First-principles data

Q: What does PBEsol give for a neutral vacancy on the hafnium sublattice (next to 2 Hf, 4 In and 8 Zn) in Hf2Zn3In in Fmmm, orthorhombic (36-atom cell)?
A: The density of states within about 0.4 eV of the Fermi energy is 0.519 states/eV per atom.

Task: estimate the r2SCAN+SOC result for ordered Zr3Ga0.5Al0.5 in P-6m2, hexagonal.
Answer: density of states within about 0.4 eV of the Fermi energy 0.837 states/eV per atom

Q: What does r2SCAN give for LaYAuZn in F-43m, cubic?
A: The density of states within about 0.4 eV of the Fermi energy is 0.794 states/eV per atom.

Q: What does PBEsol give for Y2RhCoC in P4/mmm, tetragonal?
A: The density of states within about 0.4 eV of the Fermi energy is 0.644 states/eV per atom.

Q: What does r2SCAN give for a tin substitutional on gallium in AgCu2GaS4 in I-42m, tetragonal (1 in 4)?
A: The density of states within about 0.4 eV of the Fermi energy is 0.597 states/eV per atom.

Task: estimate the PBEsol result for a manganese substitutional on vanadium (next to 2 Ti, 3 V and 9 W) in Ti2V5W5 in P3m1, trigonal (1 in 15).
Answer: density of states within about 0.4 eV of the Fermi energy 1.127 states/eV per atom

Task: estimate the r2SCAN result for a ruthenium substitutional on iridium in Ba2IrGaN in P4/mmm, tetragonal (1 in 6).
Answer: density of states within about 0.4 eV of the Fermi energy 0.582 states/eV per atom

Task: estimate the AM05 result for VCr3 in P4/mmm, tetragonal.
Answer: density of states within about 0.4 eV of the Fermi energy 0.634 states/eV per atom

Task: estimate the r2SCAN+SOC result for a neutral vacancy on the nitrogen sublattice in TiNbAlN in P-6m2, hexagonal (32-atom cell).
Answer: density of states within about 0.4 eV of the Fermi energy 0.455 states/eV per atom

Q: What does PBEsol give for a germanium substitutional on aluminum (site 3 of 3) in Au8Al3 in R-3c, rhombohedral (1 in 12)?
A: The density of states within about 0.4 eV of the Fermi energy is 0.211 states/eV per atom.

Q: What does PBEsol give for a neutral vacancy on the zirconium sublattice in ZrNb2MoN4 in P3m1, trigonal (32-atom cell)?
A: The density of states within about 0.4 eV of the Fermi energy is 0.257 states/eV per atom.

Task: estimate the LDA result for 1T-palladium diselenide.
Answer: density of states within about 0.4 eV of the Fermi energy 0.408 states/eV per atom

Q: What does mBEEF give for a neutral gallium antisite on the cobalt site in RuCoGaSi in F-43m, cubic (32-atom cell)?
A: The density of states within about 0.4 eV of the Fermi energy is 0.482 states/eV per atom.

Task: estimate the PBEsol result for Ni6ZnSn in P-6m2, hexagonal.
Answer: density of states within about 0.4 eV of the Fermi energy 1.134 states/eV per atom, degree of spin polarisation around EF -18.06 % and largest atomic spin magnetic moment 0.178 μ_B

Q: What does HLE17 give for 1T-niobium disulfide in P-3m1, trigonal?
A: The density of states within about 0.4 eV of the Fermi energy is 0.600 states/eV per atom.

Q: What does r2SCAN give for a neutral vacancy on the indium sublattice (next to 1 Ge and 5 S) in In4GeS3 in I4/mmm, tetragonal (32-atom cell)?
A: The density of states within about 0.4 eV of the Fermi energy is 0.200 states/eV per atom.